First-principles data

crystal & space group & case & theory & remark & result \\
\hline
Pt-Pd-Cu compound PtPdCu2 & Fm-3m & (110)-oriented surface, film thickness 8.4 Å & hybrid DFT (HSE06) & doubtful & average DOS within approximately ±0.2 eV of the Fermi level 0.581 states/eV per atom \\
Ir-Rh-Al compound IrRhAl4 & C2/m & (010)-oriented surface, film thickness 3.6 Å & optB88-vdW & doubtful & average DOS within approximately ±0.2 eV of the Fermi level 0.387 states/eV per atom \\
Mn-Cu-Ga compound MnCuGa & - & slab cut parallel to the (11-20) plane, ~8 Å thick, outermost Cu replaced by Li & DFT (r2SCAN) & - & average DOS within approximately ±0.2 eV of the Fermi level 0.524 states/eV per atom; spin polarization near the Fermi level -43.73 %; highest spin moment of any atom 3.852 μB \\
In-Sn compound InSn5 & Cmmm & (010)-oriented surface, film thickness 7.2 Å & DFT-PBEsol & doubtful & average DOS within approximately ±0.2 eV of the Fermi level 0.616 states/eV per atom \\